1. orthorhombic Cu2CdPbS2Te2 (#42), at 2 GPa: HSE06 hybrid DFT mean atomic volume 26 Å³ per atom
2. trigonal Mg2Hg2SSe3 (#156), -2% biaxial strain in the (10-10) plane: PET-OMAD-S (machine-learned potential) mean atomic volume 26 Å³ per atom
3. tetragonal LaAg2HgSi (#107): r2SCAN meta-GGA mean atomic volume 22 Å³ per atom
4. La3SnO (Imm2): MACE-MPA-0 (machine-learned potential) ΔHf -1.5 eV per atom
5. Ga2Sc2BN5 (Imm2): HSE06 hybrid DFT ρ 4.582 g/cc, average distance from each atom to its closest neighbor 1.907 Å, length of lattice vector a 3.120 Å, b 3.134 Å, cell length c 22.99 Å, average of the 4 shortest interatomic distances from the Sc site 2.049 Å
6. BaSr3Mg2Sb2As2 (Cm): vdW-DF ΔHf -1.1 eV per atom
7. orthorhombic Cu2GeS2Se (#44), +1% biaxial strain in the (001) plane: r2SCAN+D3(BJ)-ATM theoretical bandgap 0.0 eV
8. cubic LiScC (#216), +2% uniaxial strain along [111], other dimensions held: SCAN energy relative to the unstrained structure 2.296 meV per atom, σ_uniaxial (tensile > 0) 3.401 GPa
9. tetragonal Mg2CuAlSe4 (#121): r2SCAN+D4+SOC mean atomic volume 24 Å³ per atom
10. monoclinic Tl3In2Cl2Br3 (#8): PET-MAD-S 1.6 (machine-learned potential) bulk modulus K 19 GPa
11. InSb (I41/amd): r2SCAN+D3(BJ)-ATM (remark: doubtful) average Fermi velocity 11.32 10⁵ m/s
12. rhombohedral Li7TaO6 (#146), -2.25% biaxial strain in the (11-20) plane: r2SCAN meta-GGA mean atomic volume 9 Å³ per atom
13. tetragonal ZrRuN (#129): SCAN mean atomic volume 13 Å³ per atom
14. rhombohedral Mo4Pt (#166): DFT (PBEsol) lowest zone-center optical phonon frequency (negative if imaginary) 107.2 cm-1, ρab (phonon-limited, 300 K) 34.49 micro-ohm cm, phonon contribution to the c-axis resistivity at 300 K 23.37 micro-ohm cm, electron-phonon coupling constant λ 0.616, electron mean free path at 300 K 3.710 nm
15. NaAgTe (F-43m): SevenNet-0 (machine-learned potential) mean atomic volume 28 Å³ per atom
16. rhombohedral SbAlF6 (#148): DFT (PBEsol) lowest zone-center optical phonon frequency (negative if imaginary) 95.98 cm-1